DFT results

Crystal  Symmetry  Case  Method  Density of states within about 0.2 eV of the Fermi level [states/eV per atom]  Energy relative to the unstrained cell [meV/atom]  Mean in-plane stress, positive in tension [GPa]
titanium niobium aluminum carbide TiNbAlC  P-6m2  (0001) in-plane biaxial strain of +1.6%, no out-of-plane cell relaxation  r2SCAN  0.351  9.085  6.279